Calculated properties

Crystal, Space group, System, Functional, Remark, Result
gas-phase ion-pair formation e⁻ + AlMe(NMe2) → AlMe⁺ + NMe2⁻ + e⁻, -, -, ωB97M-V//ωB97X-D3(BJ), not checked against measurements, thermochemical threshold at 0 K 9.48 eV
bare NiAl(110), -, "etch step HCl(g) → Cl (on 1 Al and 2 Ni) + H (on 1 Al and 1 Ni) (HCl breaking its H-Cl bond), 0.92 nm² cell", r²SCAN+rVV10, -, atomic charge of the reacting Cl atom at the transition state from Bader analysis -0.48 e; atomic charge of the reacting H atom at the transition state from Bader analysis 0.21 e
InP, F-43m, "in biaxial tension in (100), equal strains in the plane, free along its normal", DFT-r2SCAN, -, out-of-plane strain at 12% biaxial strain -14.8 %; out-of-plane strain at 14% biaxial strain -17.5 %; out-of-plane strain at 16% biaxial strain -20.1 %; out-of-plane strain at 18% biaxial strain -23.0 %; out-of-plane strain at 20% biaxial strain -26.6 %; out-of-plane strain at 22% biaxial strain -30.6 %
bare Mo(110), -, "band of the symmetric C-H stretch of CH2 bonded to C and S (one mode per cell) at the reacting site after the step EtSH → SEt* + H* (EtSH dissociates at a bond to H), 1.1 nm² cell", r²SCAN+rVV10, the product may have lower forms, mean length of the bonds involved in the stretch 1.092 Å; Cartesian force constant of the bonded pair projected onto the bond axis 30.6 eV/Å²
"dissociative electron ionisation of isolated Ga(SiH3)2 (products: Ga(SiH3), SiH3⁺, 2 e⁻)", -, -, PBE0-D3(BJ)//ωB97X-D3(BJ), not checked against measurements, thermochemical threshold at 0 K 9.74 eV
the gas-phase dissociative ionization e⁻ + SbI2 → SbI + I⁺ + 2 e⁻, -, -, CCSD(T)//ωB97X-D3(BJ), not checked against measurements, thermochemical threshold at 0 K 12.18 eV
CHCC adsorbed on Ru(0001), -, -, rev-vdW-DF2, this method missed its lab check, "E_f (vs. CH4(g), H2(g)) 3.60 eV"
amorphous 2:1:3 indium-gallium-zinc oxide, -, "O atom (neighbours Ga at 1.83 Å (which has 3 O), Zn at 2.00 Å (5 O), Ga at 2.10 Å (5 O), Zn at 2.15 Å (5 O); 3.43 Å from the defect) at an O vacancy (charge +1; the missing O was bonded to 1 In, 1 Ga and 1 Zn; nearest metals Ga at 2.0 Å, Zn at 2.2 Å, In at 2.3 Å, In at 2.9 Å and Zn at 3.2 Å)", HSE06 on r²SCAN geometries, not checked against measurements; a learned potential made the glass; this form is never the stable one in HSE06, contact hyperfine parameter for O-17 -18.2 MHz; smallest-magnitude principal value of the ¹⁷O hyperfine tensor -7.9 MHz; principal ¹⁷O HFCC (middle in magnitude) -8.3 MHz; largest-magnitude principal value of the ¹⁷O hyperfine tensor -38.5 MHz
otherwise H-covered In0.25Ga0.75N(0001), -, "reaction Mg(C5H5)2(g) + NH2* → NH(MgC5H5)* + C5H6(g) (exchange with a surface group; the two bonds swap partners) at a surface Ga atom, H on three top atoms in four, a neighbouring Ga bears H, 1.11 nm² cell", r²SCAN+rVV10, one random arrangement of the alloy, "change in the reaction energy on including ZPE, for separated reactants going to separated products -0.04 eV"
•Ge≡O3 defect near the GeO2/Ge(001) interface, -, "3.7 Å into the amorphous GeO2 from interface 2, total charge +1, reaction: Ge-H + H on an anion → bare Ge + H2", HISS + transition-state theory with a kT/h prefactor, one path at one site in one model; not checked against measurements, log10 of the zero-point-energy-corrected forward reaction frequency in Hz (s⁻¹) at 125 °C -4.9; log10 of the zero-point-energy-corrected forward reaction frequency in Hz (s⁻¹) at 400 °C 2.6
amorphous 5:1:6 indium-gallium-zinc oxide, -, "In atom (bonded to 5 O at 2.03 to 2.26 Å), defect-free, quenched sample 3", DFT-r2SCAN, "such values missed their lab check, which had only other elements; a learned potential made the glass", C_Q(¹¹⁵In) 283 MHz; EFG asymmetry parameter η 0.64
gaseous ZrCl3(NHtBu), -, name: (tert-butylamido)trichlorozirconium, binary-encounter-Bethe (BEB) theory on Hartree-Fock orbitals with an ωB97M-V threshold, not checked against measurements; Hartree-Fock's electronic state may differ from DFT's, "σ_ion (total, electron impact, 70 eV) 24.6 Å²; σ_ion (total, electron impact, 100 eV) 24.0 Å²; σ_ion (total, electron impact, 200 eV) 19.1 Å²; σ_ion (total, electron impact, 500 eV) 11.2 Å²; σ_ion (total, electron impact, 1000 eV) 6.76 Å²"
SiGe (F-43m) with P on 6.25% of the Ge sites (1.5×10²¹ cm⁻³), -, "ordered alloy, periodic array of neutral dopants, at the undoped r2SCAN lattice, no spin-orbit coupling", TASK on r²SCAN geometries, the same calculation in HSE06 missed its lab check; the sampled k-points may miss some valleys, E_F − E_V 1.440 eV; optical (conductivity) effective mass of electrons 0.389 m₀; unscreened plasma frequency 2.28 eV
the transition state of the gas-phase protolysis Ir(MeCp)(chd) + HCl → Ir(chd)Cl + MeCpH, -, "singlet path; MeCpH: 1-methylcyclopentadiene, chd: 1,3-cyclohexadiene", ωB97X-D3(BJ), -, H···C separation in the nascent bond 1.17 Å; Mayer bond order of the forming H-C bond 0.73
the gas-phase reaction Sc(thd)3 → Sc(thd)2 + thd, -, "thd: 2,2,6,6-tetramethyl-3,5-heptanedionato", a collision-limit estimate on ωB97M-V//PBE0-D3(BJ), not checked against measurements; the functionals disagree widely, log₁₀ of the upper-bound high-pressure-limit rate coefficient in s⁻¹ at 200 °C -36.6; log₁₀ of the upper-bound high-pressure-limit rate coefficient in s⁻¹ at 300 °C -26.3; log₁₀ of the upper-bound high-pressure-limit rate coefficient in s⁻¹ at 400 °C -19.1
perovskite SrTiO3 with 2 Na for Sr and 1 O vacancy in 4 formula units, -, "lowest arrangement found, stress-free, space group Cm, pseudocubic axes a ≤ b ≤ c, single domain at 0 K and fixed strain", DFT (LDA), the same calculation in r2SCAN+rVV10 missed its lab check; omits the quantum motion that keeps real SrTiO3 non-polar, min. principal dielectric constant (static) 22.8; principal static dielectric constant ε_2 (ε_1 ≤ ε_2 ≤ ε_3) 23.2; highest principal value of the static permittivity tensor 38.8